First-principles data

a random fcc Ag0.917In0.083 alloy; r2SCAN; mean Bader partial charge of Ag: -0.04 e; mean Bader partial charge of In: 0.42 e